DFT results

BaSrC4N4S4 (space group C2) by DFT-PBEsol → mean distance from Ba to its 4 nearest neighbours 2.799 Å, mean distance from Sr to its 4 nearest neighbours 2.630 Å
diamond-cubic Ge (space group Fd-3m), (311) surface, 7.0 Å film, hydrogen-capped by DFT-PBE → surface energy relative to the bulk and H2 molecules 0.515 J/m²
B2 NiMn (space group Pm-3m), (110) surface, 4.1 Å film by vdW-DF-cx → surface energy 2.50 J/m²
MgCd4Se3Te2 (space group R3m), (11-20) surface, 4.4 Å film by DFT-PBEsol → mean distance to the nearest neighbour 2.592 Å, distance between the film's outermost nuclei 3.024 Å, shortest distance between two atoms 2.503 Å
ordered ZnS₀.₂₅Se₀.₂₅Te₀.₅ (space group P3m1), (11-20) surface, 4.1 Å film by DFT-PBEsol → ionization potential 5.82 eV
zincblende GaN, (110) surface, 11.1 Å film by HSE06@PBE → electron affinity 3.83 eV [expt.: GaN (wurtzite, P63mc): electron affinity = 4.2 eV]
CdI2-type Br₂Mg, nanosheet, 2 layers by PBE+D3(BJ) → electron affinity 2.62 eV
Hf2S3Se (space group P3m1), neutral S interstitial, 24-atom cell, from the pure elements by DFT-PBE (remark: doubtful: it includes the strain energy of another functional's geometry) → formation energy 1.50 eV